Calculated properties

CuCo2F6 (P42/mnm) by r2SCAN+U → Co quadrupolar coupling magnitude 95.0 MHz, highest ν_NQR(Co) 20.2 MHz